At the r²SCAN level, a Ga atom (bonded to 4 O; 3.26 Å from the defect) at interstitial H (charge -1; as a hydroxyl; nearest metals Zn at 2.4 Å, Zn at 2.5 Å, Zn at 2.7 Å, In at 3.2 Å and Ga at 3.3 Å) in a-InGaZnO4 (low density, 5.53 g/cc) (remark: not checked against measurements; a learned potential made the glass; it may ionize in a larger cell; metals trap two of the electrons, and in HSE06 such forms are almost never as stable as charge +1; includes a lasting rearrangement of the glass; without the cell's charged background, about 0.2 eV higher per unit of positive charge; with the core hole its sign may differ) shows an initial-state contribution to the Ga 1s binding energy shift from the average over Ga atoms in the defect-free film of -0.16 eV and an initial-state Ga 1s core-level shift (CLS) from the same atom's binding energy in the pristine structure of -0.30 eV.
According to r²SCAN, a Ga atom (bonded to 5 O; to 6 O without the defect; 3.88 Å from the defect) at interstitial H (charge -1; as a hydroxyl; nearest metals Ga at 2.4 Å, Zn at 2.7 Å, Ga at 2.9 Å, In at 3.1 Å and In at 3.2 Å) in amorphous multicomponent oxide with In, Ga and Zn cations in a mole ratio of 1:3:2 (remark: not checked against measurements; a learned potential made the glass; metals trap two of the electrons, and in HSE06 such forms are almost never as stable as charge +1; includes a lasting rearrangement of the glass; without the cell's charged background, about 0.2 eV higher per unit of positive charge; with the core hole its sign may differ) has an initial-state contribution to the Ga 1s binding energy shift from the average over Ga atoms in the defect-free film of 0.24 eV and an initial-state Ga 1s core-level shift (CLS) from the same atom's binding energy in the pristine structure of 0.20 eV.
According to r²SCAN, a Ga atom (bonded to 6 O; to 5 O without the defect; 3.84 Å from the defect) at an O vacancy holding one H (charge -1; as H on metal; the missing O was bonded to 3 Ga; nearest metals Ga at 1.7 Å, Ga at 1.9 Å, Ga at 2.2 Å, Ga at 2.7 Å and Ga at 3.2 Å) in amorphous Ga2O3 (remark: not checked against measurements; a learned potential made the glass; metals trap two of the electrons, and in HSE06 such forms are almost never as stable as charge +1; without the cell's charged background, about 0.2 eV higher per unit of positive charge; with the core hole its sign may differ) has an initial-state contribution to the Ga 1s binding energy shift from the average over Ga atoms in the defect-free film of -0.22 eV and an initial-state Ga 1s core-level shift (CLS) from the same atom's binding energy in the pristine structure of -0.02 eV.